Crystal  Space group  Method  ΔH_mix relative to Ba3ScO (Pm-3m) and Ba3PbO (Pm-3m) [meV/atom]
Ba6ScPbO2  No. 225  LDA  36.80